{"compound": "isolated neutral Sc–I diatomic system", "system": "collision: head-on, energy: CM frame, electronic state: lowest found", "method": "scalar-relativistic Hartree-Fock", "remark": "not checked against measurements", "distance of closest approach (at 1000 eV) [Å]": 0.612, "distance of closest approach (at 3000 eV) [Å]": 0.423}
{"compound": "(101) surface of α-cristobalite SiO2 with 4.9 Q³ silanols/nm²", "system": "band of the C-C stretch of CH bonded to two C and Hf (mixed with the skeletal bend at HfH bonded to five C, N and O; the lower in wavenumber of 2 such; one mode per cell) at the reacting site after the step O-Hf(C5H5)(NMe2)2* → O-HfH(C5H5)(NMe2)* + MeN=CH2 (earlier: HfCp(NMe2)3 binds at O-H and loses NMe2 as HNMe2), 1.6 nm² per periodic cell", "method": "DFT (PBEsol)", "remark": "such values missed their lab check in r2SCAN+rVV10; the product may have lower forms", "harmonic wavenumber [cm-1]": 1135}
{"compound": "InGaZnO4 in a low-density amorphous state at 5.53 g/cm³", "system": "O vacancy (charge +1; the missing O was bonded to 1 In and 2 Ga; nearest metals Ga at 1.7 Å, In at 2.2 Å, Ga at 2.5 Å, Zn at 3.0 Å and Ga at 3.5 Å)", "method": "HSE06 on r2SCAN geometries", "remark": "not checked against measurements; a learned potential made the glass; it may ionize in a larger cell; this form is never the stable one in HSE06", "standard deviation of the whole ESR pattern from In, Ga and H hyperfine splittings [mT]": 103.5, "standard deviation of the whole ESR pattern from In, Ga and H hyperfine splittings (without the nucleus that adds most) [mT]": 72.4, "participation ratio of the spin (as a share of a cell of about 170 atoms)": 0.037}
{"compound": "amorphous Al2O3 with 7.2×10¹⁴ OH/cm²", "system": "thiophene adsorbed, in-plane cell area 1.11 nm²", "method": "rev-vdW-DF2//r2SCAN+rVV10", "remark": "not checked against measurements; includes a surface proton's move; one patch of a glass that a learned potential made; the slab has a lower form", "molecular adsorption energy (negative if bound) [eV]": -0.65}
{"compound": "bare NiSi(010), in the setting Pnma, whose b is the shortest axis", "system": "Cl atom (bonded to Si) of intact adsorbed SiCl4, coverage 0.89 per nm²", "method": "r2SCAN ΔSCF on r2SCAN+rVV10 geometries", "remark": "its lab check passed, but had no case like this; the thin slab distorts; the surface is metastable, as it has a lower form; at best metastable, as a reacted form is lower; a charge-transfer final state, so the main line may lie higher", "core-level Cl 2p3/2 binding energy (from the Fermi level, calibrated to one measured line) [eV]": 199.56}
{"compound": "the gas-phase dissociation CHI2⁺ → CI2⁺ + H", "method": "ωB97M-V//ωB97X-D3(BJ)", "remark": "not checked against measurements", "dissociation energy at 0 K [eV]": 4.29}
{"compound": "Σ7 (321)[-111] symmetric tilt grain boundary in diamond-cubic C", "method": "DFT (PBEsol)", "remark": "not checked against measurements", "work of separation [J/m²]": 7.24}
{"compound": "dissociation of an isolated MoSF4 molecule into MoF4 and S⁻ upon capture of a free electron", "method": "PBE0-D3(BJ)//ωB97X-D3(BJ)", "remark": "not checked against measurements", "thermochemical threshold energy at 0 K [eV]": 1.57}
{"compound": "α-beryllium oxide", "system": "Ni_i center", "method": "r2SCAN with HSE06 band edges", "remark": "a lower state may be missing; less sure for a partly filled d or f shell; a charge may not be stable; the host's gap may be too narrow", "transition level above valence band (0/-1) [eV]": 8.25, "transition level below conduction band (0/-1) [eV]": 1.32, "transition level above valence band (-1/-2) [eV]": 8.38, "transition level below conduction band (-1/-2) [eV]": 1.19}
{"compound": "gaseous CFI", "system": "name: fluoroiodomethylene", "method": "ωB97X-D3(BJ)", "zero-point energy [eV]": 0.133}
{"compound": "N on O's site in amorphous In-Zn oxide (In:Zn = 5:1)", "system": "at an O site originally bonded to Zn at 1.86 Å, Zn at 1.98 Å, In at 2.04 Å, Fermi level at the conduction band minimum, against ½N2 and ½O2", "method": "DFT (r2SCAN)", "remark": "a learned potential made the glass; not checked against measurements, and a related check on crystals missed; a single hole may be bound too weakly; one site in one model", "formation energy (charge 0) [eV]": 4.29}
{"compound": "Σ3 (112)[1-10] symmetric tilt grain boundary in bcc Nb", "method": "DFT (r2SCAN)", "remark": "this method missed its lab check; sensitive to the k-points", "grain boundary energy [J/m²]": 0.239, "excess volume per area [Å]": 0.03}
{"compound": "Pd/Si-terminated Fe2P-type Pd2Si(0001) under a thin melt-quenched SiO2 layer", "system": "layer of 39 atoms per nm², mean of 2 samples, cut with its top layer 1.75 Å above the next (Pd/Si) layer, termination variant 1, 145 Å² surface cell", "method": "LAK + Boltzmann transport", "remark": "the same calculation in r2SCAN missed its lab check on pure metals; a learned potential made the layer", "diffuseness 1 - p of electron scattering (share of drift momentum lost, 0 if specular)": 0.648, "added resistivity times thickness per surface of a thick film [μΩ cm nm]": 31.14}
{"compound": "aqueous [Zr(C2O4)(OH)2(H2O)3]", "system": "pentagonal bipyramidal, singlet, ligand bound by 2 carboxyl O; ligand, in any protonation state: oxalate", "method": "ωB97M-V/SMD//B3LYP-D4 with no outer waters", "lowest Wiberg bond order from Zr to the ligand's carboxyl O": 0.45, "highest Wiberg bond order from Zr to the ligand's carboxyl O": 0.47, "lowest Wiberg bond order from Zr to hydroxide": 0.82, "highest Wiberg bond order from Zr to hydroxide": 0.92, "lowest Wiberg bond order from Zr to water": 0.30, "highest Wiberg bond order from Zr to water": 0.31}
{"compound": "(31-40)-oriented 180° domain wall in ZnO with the wurtzite structure", "system": "IDB*-type boundary kinked every 3½ cells, advancing by displacement of its kinks", "method": "r2SCAN+rVV10", "remark": "this method missed its lab check", "expansion across the wall [pm]": 7}
{"compound": "YCl2Br⁺ → YCl2⁺ + Br (gas phase)", "method": "ωB97M-V//ωB97X-D3(BJ)", "remark": "not checked against measurements", "dissociation energy at 0 K [eV]": 1.01}
{"compound": "cleavage of the Si-O bond in the hydrogen silsesquioxane model cluster SiH3-OSiH3 by aqueous HF2⁻", "system": "extra explicit waters: 3, etchant: 1 M, mechanism: associative", "method": "r2SCAN-D4/SMD//B3LYP-D4", "remark": "this method missed its lab check", "Gibbs energy of the reactant complex relative to the separated reactants (25 °C) [kJ/mol]": 31.6, "Gibbs energy of the first transition state relative to the separated reactants (Si-F forms and 2 H transfers, 25 °C) [kJ/mol]": 56.2, "Gibbs energy of the intermediate relative to the separated reactants (adduct, 25 °C) [kJ/mol]": 30.5, "Gibbs energy of the second transition state relative to the separated reactants (Si-O breaks and 2 H transfers, 25 °C) [kJ/mol]": 36.0, "Gibbs energy of the product complex relative to the separated reactants (25 °C) [kJ/mol]": 7.1}
{"compound": "bare ruthenium(0001)", "system": "reaction RuO4 → RuO3* + O* at a full inhibitor layer of aniline (bound by aniline → C6H6N* + ½ H2; 1.9 per nm²), in-plane cell area 1.57 nm²", "method": "rev-vdW-DF2//r2SCAN+rVV10", "remark": "not checked against measurements", "reaction energy (from the separated reactants to the adsorbed products) [eV]": -5.26}
{"compound": "amorphous Ga2O3", "system": "Ga atom (bonded to 4 O; 2.91 Å from the defect) at interstitial H (charge -1; as H on metal; nearest metals Ga at 1.5 Å, Ga at 2.9 Å, Ga at 2.9 Å, Ga at 3.0 Å and Ga at 3.0 Å)", "method": "HSE06 on r2SCAN geometries", "remark": "such values missed their lab check; a learned potential made the glass; usually not the lowest form at this charge; includes a lasting rearrangement of the glass", "quadrupole coupling C_Q of ⁷¹Ga [MHz]": -17.7}
{"compound": "the aqueous cleavage of the Si-N bond of Si(OH)3-N(CH3)2 (a cluster model of SiCN) by acid hydrolysis with H3O⁺", "system": "3 further explicit waters, etchant at 1 mol/L, an alternative to the lowest path found, associative path", "method": "PBE0-D3(BJ)/SMD//B3LYP-D4", "remark": "this method missed its lab check; ωB97M-V's Si-N barriers are far below those from measured etch rates", "Gibbs energy barrier at 25 °C (largest rise from the reactants or any minimum reached first) [kJ/mol]": 37.9}
{"compound": "tetragonal (P42/nmc) ZrO2 co-doped with La on 6.25% and Ce on 3.12% of the cation sites, with compensating vacancies on 1.56% of the O sites", "system": "cell and ions relaxed to zero stress, single Zr29La2CeO63 SQS cell", "method": "r2SCAN+rVV10", "mean Bader charge of La [e]": 2.15, "mean Bader charge of Zr [e]": 2.69, "mean Bader charge of Ce [e]": 2.42, "mean Bader charge of O [e]": -1.35}
{"compound": "AlClF2(ads) on Al3Ti(110) with Al termination", "method": "detailed balance with unit sticking on r2SCAN+rVV10//rev-vdW-DF2", "remark": "the same calculation in rev-vdW-DF2 missed its lab check on binding energies", "log10 of the desorption rate constant in s⁻¹ (200 °C)": -7.9, "log10 of the desorption rate constant in s⁻¹ (300 °C)": -3.6, "log10 of the desorption rate constant in s⁻¹ (400 °C)": -0.6}
{"compound": "H3PO4-assisted Si(NH2)2(OH)-N(SiH3)2 + H2O reaction (aqueous Si–N cleavage, silicon nitride cluster model)", "system": "extra explicit waters: 3, etchant: 1 M, mechanism: associative", "method": "r2SCAN-D4/SMD//B3LYP-D4", "remark": "this method missed its lab check; probably overstates the barrier, as another protonated group would leave first; ωB97M-V's Si-N barriers are far below those from measured etch rates", "Gibbs energy barrier at 25 °C (largest rise from the reactants or any minimum reached first) [kJ/mol]": 56.7, "log10 of the Eyring rate per bond in s⁻¹ (25 °C, 1 mol/L of etchant)": 2.9}
{"compound": "amorphous In-Ga-Zn oxide (In:Ga:Zn = 1:1:2)", "system": "O atom (bonded to 1 In and 2 Ga; 2.27 Å from the defect) at interstitial H (charge +1; as a hydroxyl; nearest metals Ga at 2.4 Å, Zn at 2.6 Å, Zn at 2.8 Å, Ga at 2.8 Å and In at 3.0 Å)", "method": "DFT (r2SCAN)", "remark": "such values missed their lab check; a learned potential made the glass", "quadrupole coupling C_Q of ¹⁷O [MHz]": 5.09, "field-gradient asymmetry η": 0.31}